Formula & Symmetry & Case & Method & Result \\
\hline
Mo$_{2}$CuBiO$_{8}$ & I-4, tetragonal & - & HSE06 & computed least direct gap 2.22 eV \\
FeCo7Cu & R3 & - & r2SCAN & largest atomic moment 2.94 μB; magnetisation 1.88 T; size of the spin polarisation at Fermi level 66 %; lead of parallel spins over the best other order 139.4 meV per magnetic atom \\
In$_{2}$YNaF$_{6}$ & Fm-3m, cubic & - & PBE & density 4.19 g/cm³; energy above competing phases 78 meV/atom; cohesive energy 4.49 eV/atom \\
CrMnLiF$_{6}$ & P321, trigonal & - & r2SCAN+U & formation energy -3.1 eV per atom \\
RhMn$_{8}$ & I4/mmm, tetragonal & - & r2SCAN & volume 14 Å³ per atom \\
ordered Rb$_{0.5}$Na$_{0.5}$N$_{3}$ & I4/mcm, tetragonal & - & r2SCAN & formation energy -0.1 eV per atom \\
Nd$_{2}$O$_{2}$CN$_{2}$ & P-3m1, trigonal & - & r2SCAN+rVV10 & density 5.49 g/cm³; energy above competing phases -54 meV/atom \\
Ag$_{3}$NaTe & P-3, trigonal & - & r2SCAN+rVV10 & density 6.57 g/cm³; energy above competing phases 113 meV/atom; cohesive energy 2.90 eV/atom; states at Fermi level 0.14 per eV per atom \\
tetragonal AuBr$_{3}$Cs perovskite & I4/mmm & compare: elements & PBEsol & volume in PBEsol 32.97 Å³ per atom; formation energy in PBEsol -0.893 eV per atom \\
Rb2V2F11 & I4/mmm & - & r2SCAN & density 2.98 g/cm³; energy above competing phases 56 meV/atom; cohesive energy 4.47 eV/atom; states at Fermi level 0.73 per eV per atom \\
Zn$_{2}$Ni$_{12}$P$_{7}$ & P-6, hexagonal & - & r2SCAN & density 7.15 g/cm³; energy above competing phases 75 meV/atom; cohesive energy 4.34 eV/atom; states at Fermi level 0.67 per eV per atom \\
CuLaSb$_{2}$ & P4/nmm, tetragonal & - & r2SCAN+rVV10 & density 7.48 g/cm³; energy above competing phases -15 meV/atom; cohesive energy 4.33 eV/atom; states at Fermi level 0.35 per eV per atom \\